Simulation summary

1. manganese tin telluride (Mn2SnTe4) [Pnma, orthorhombic]: r²SCAN+rVV10 density 5.78 g/cm³, decomposition energy (negative if stable) 55 meV atom⁻¹, E_coh 3.28 eV atom⁻¹
2. Ba-Cu-Ga compound BaCu2Ga2 [I4/mmm, tetragonal]: r²SCAN density 6.21 g/cm³, decomposition energy (negative if stable) 75 meV atom⁻¹, E_coh 3.37 eV atom⁻¹, density of states at the Fermi level 0.41 per eV per atom
3. copper magnesium niobium telluride (Cu4MgNb2Te8) [P-4m2, tetragonal]: r²SCAN density 5.38 g/cm³, decomposition energy (negative if stable) 144 meV atom⁻¹, E_coh 3.55 eV atom⁻¹
4. vanadium molybdenum hydride (V2Mo3H) [I-4m2, tetragonal]: GGA-PBEsol density 8.74 g/cm³, density of states at the Fermi level 0.42 per eV per atom
5. KMn2FeO6 [C2/m]: r²SCAN+U density 3.56 g/cm³, decomposition energy (negative if stable) 5 meV atom⁻¹
6. NaCaBiN2 [Pmmm]: r²SCAN density 4.19 g/cm³, decomposition energy (negative if stable) 98 meV atom⁻¹, E_coh 3.46 eV atom⁻¹, density of states at the Fermi level 0.38 per eV per atom
7. magnesium zinc oxide (MgZn4O5) [P3m1, trigonal]: r²SCAN density 5.13 g/cm³, decomposition energy (negative if stable) 22 meV atom⁻¹, E_coh 4.04 eV atom⁻¹
8. InSI (indium thioiodide) [Pnma, orthorhombic]: r²SCAN+rVV10 density 4.29 g/cm³, decomposition energy (negative if stable) 93 meV atom⁻¹, E_coh 3.00 eV atom⁻¹ [expt.: InSI (tetragonal): density = 4.11 g/cm³ (experimental density, not X-ray)]